At the r²SCAN level, a Ga atom (bonded to 4 O; 2.78 Å from the defect) at an O vacancy holding one H (charge -1; as H on metal; the missing O was bonded to 3 In; nearest metals In at 1.9 Å, In at 1.9 Å, In at 2.0 Å, Zn at 2.9 Å and Ga at 3.5 Å) in melt-quenched amorphous InGaZnO₄ (quench rate 3 K/ps) (remark: such values missed their lab check; a learned potential made the glass; metals trap two of the electrons, and in HSE06 such forms are almost never as stable as charge +1; includes a lasting rearrangement of the glass) shows a gallium-71 quadrupolar coupling C_Q of 16.1 MHz and an EFG asymmetry parameter η of 0.55.